With HISS, we obtain for an O vacancy with added 2 H near the interface of Al2O3 on GaN(0001) (4.8 Å into the amorphous Al2O3 from interface 1, the Ga face, (0001), of GaN against Al2O3) (remark: one site in one model; the same calculation in HSE06 missed its lab check) a +2/0 CTL relative to the GaN VBM of 3.20 eV.

With r²SCAN, we obtain for interstitial H near the interface of SiO2 on GaN(1-100) (3.5 Å into the amorphous SiO2 from interface 2, bonded to 1 O at charge +1, bonded to 1 Si at charge -1) (remark: one site in one model; a metastable level in HSE06; the same calculation in HSE06 missed its lab check) a 0/-1 CTL relative to the GaN VBM of 0.81 eV.

Calculations on nitrogen vacancy near the Al2SiO5/GaN(0001) interface (3.5 Å into GaN from interface 2, N-face GaN (000-1) / Al2SiO5, 4-fold Ga coordination) with TASK (remark: one site in one model; not converged with the cell's size; an unsure charge correction; the same calculation in HSE06 missed its lab check) yield a +3/+1 CTL relative to the GaN VBM of 0.84 eV.

With r²SCAN, we obtain for V_N near the interfaces of Si3N4 on polar-terminated GaN (amorphous Si3N4 on GaN(000-1) (N face), interface no. 2, 1.8 Å from the interface into the Si3N4, site with 3 Si nearest neighbours) (remark: one site in one model; one charge is only metastable; the same calculation in HSE06 missed its lab check) a +1/0 CTL relative to the GaN VBM of 2.43 eV.

With HSE06, we obtain for nitrogen vacancy near the HfO2/GaN(0001) interface (4.1 Å into GaN from interface 1, Ga-face GaN (0001) / HfO2, 4-fold Ga coordination) (remark: one site in one model; this method missed its lab check) a +3/+1 CTL relative to the GaN VBM of 0.56 eV, a thermodynamic transition level (+3/+1), energy below the conduction band edge of GaN of 2.65 eV, a thermodynamic transition level ε(+3/+1) relative to the valence band maximum of amorphous HfO2 of 1.65 eV, a conduction band minimum of amorphous HfO2 minus the (+3/+1) charge transition level of 3.90 eV, a +1/-1 CTL relative to the GaN VBM of 3.03 eV and a thermodynamic transition level (+1/-1), energy below the conduction band edge of GaN of 0.18 eV.

With TASK, we obtain for near-interface Ga vacancy in a pseudomorphic Al0.25Ga0.75N/GaN(0001) heterostructure (3.5 Å into Al0.25Ga0.75N from interface 2, N-face GaN (000-1) / Al0.25Ga0.75N, 4-fold N coordination) (remark: one site in one model; one charge is only metastable; a broken-symmetry spin state; the same calculation in HSE06 missed its lab check) a +1/0 CTL relative to the GaN VBM of -0.05 eV.